DFT results

Crystal  System  Functional  Remark  Drop in κ_lat at room temperature [%]  Increase in thermal resistivity at room temperature [m K/kW]
zinc-blende silicon carbide  B_Si defect, q = -1, n_def = 1 × 10²⁰ cm⁻³, no scattering by free carriers  HSE06 (partly with r2SCAN force constants) + T-matrix and Boltzmann transport  the same calculation in r2SCAN missed its lab check on dopants that give free carriers; the defect's scattering is probably a little low  19  0.44